DFT results

AlMe3 adsorbed on TiN(111), with a full layer of NH in the places of the next N, undissociated, 1.08 molecules/nm²
functional: r2SCAN+rVV10
remark: an idealized termination
surface preparation energy (distortion to the adsorption geometry): 0.78 eV
deformation energy of the adsorbate: 0.80 eV
E_int between the deformed adsorbate and surface: -2.58 eV
non-local van der Waals contribution to the adsorption energy: -0.43 eV